Calculated properties

Q: What does PBEsol give for PdNi3Ge2Si2 (Pm)?
A: The shortest distance from Pd to its first shell of neighbours is 2.432 Å and the longest distance from Pd to its first shell of neighbours is 2.901 Å.

Q: What does PBE give for PdCrO2 (C2/m)?
A: The shortest distance from Pd to its first shell of neighbours is 2.028 Å and the longest distance from Pd to its first shell of neighbours is 2.028 Å.

Q: What does r2SCAN give for Pd4GeSi3 (Pm)?
A: The shortest distance from Pd to its first shell of neighbours is 2.428 Å and the longest distance from Pd to its first shell of neighbours is 2.989 Å.

Q: What does rev-vdW-DF2 give for Pd2Se3S (P21)?
A: The shortest distance from Pd to its first shell of neighbours is 2.374 Å and the longest distance from Pd to its first shell of neighbours is 2.497 Å.

Task: estimate the PBE result for Li2Pd2PtSN8 (C2/m).
Answer: shortest distance from Pd to its first shell of neighbours 2.049 Å and longest distance from Pd to its first shell of neighbours 2.090 Å

Q: What does PBE give for Ag2PdSn (Pm)?
A: The shortest distance from Pd to its first shell of neighbours is 2.853 Å and the longest distance from Pd to its first shell of neighbours is 3.109 Å.

Task: estimate the r2SCAN result for Rb4Pd3Ni3S8 (C2).
Answer: shortest distance from Pd to its first shell of neighbours 2.342 Å and longest distance from Pd to its first shell of neighbours 2.366 Å

Q: What does PBEsol give for TiPdSi2 (P21/m)?
A: The shortest distance from Pd to its first shell of neighbours is 2.406 Å and the longest distance from Pd to its first shell of neighbours is 2.763 Å.

Q: What does PBE give for Pd2Ni2GeSi3 (Pm)?
A: The shortest distance from Pd to its first shell of neighbours is 2.403 Å and the longest distance from Pd to its first shell of neighbours is 2.902 Å.

Q: What does r2SCAN give for Pt2Pd2GeSi (Cm)?
A: The shortest distance from Pd to its first shell of neighbours is 2.424 Å and the longest distance from Pd to its first shell of neighbours is 3.120 Å.

Q: What does PBE give for IrPd3Si4 (Pm)?
A: The shortest distance from Pd to its first shell of neighbours is 2.423 Å and the longest distance from Pd to its first shell of neighbours is 2.953 Å.

Q: What does PBE give for PdNiSi2 (P21/m)?
A: The shortest distance from Pd to its first shell of neighbours is 2.451 Å and the longest distance from Pd to its first shell of neighbours is 2.876 Å.